Compound & System & Functional & Remark & Result \\
\hline
the reaction Sc(Me-amd)2* → Sc(CH3NC(CH3)NCH2)(Me-amd)* + H* on Sc/Si-terminated ScSi(010) (axes c < a < b) & Me-amd: N,N'-dimethylacetamidinate & harmonic transition-state theory on rev-vdW-DF2 & this method missed its lab check on barriers & 200 °C forward rate constant, log10(k/s⁻¹) 4.0; 300 °C forward rate constant, log10(k/s⁻¹) 5.5; 400 °C forward rate constant, log10(k/s⁻¹) 6.6; base-10 logarithm of the per-site reverse rate constant in s⁻¹ at 300 °C and unit coverages 4.8 \\
O_i in a-In-Ga-O (In:Ga = 1:5) & averaged over sites & r²SCAN & a learned potential made the glass; not checked against measurements; it may sooner change its charge at most sites; a lower hop is often missed & lowest single-hop barrier (charge 0, the O-O bond passes to another pair of O) 1.04 eV \\
cleavage of the Si–O bond by aqueous F⁻ in the SiF3-OSi(OH)3 cluster model of SiO2 & plus 4 explicit H2O, etchant conc. 1 M, proceeding associatively & LC-ωPBE-D3(BJ)/SMD//B3LYP-D4 & this method missed its lab check; in ωB97M-V/SMD it lies below a neighboring minimum, so is no barrier from that side & ΔG(TS3, 2 H transfers) vs. separated reactants at 25 °C -7.0 kJ mol⁻¹; ΔG_TS4 relative to the sum of the isolated reactants (H transfer, T = 25 °C) -12.4 kJ mol⁻¹ \\
hydroxylated m-HfO2(001) slab with 7.6 bridge-bonded OH per nm² of surface & surface Hf atom (bonded to 6 O, and to P of the adsorbate; 1.1 Å below the adsorbate-free surface's top heavy atom) beside intact adsorbed PH3, surface coverage 0.95 nm⁻² & HSE06 ΔSCF on r²SCAN+rVV10 geometries & its lab check passed, but had no case like this; less sure for a transition metal in a compound & Hf 4f7/2 CLS relative to the substrate component -0.04 eV \\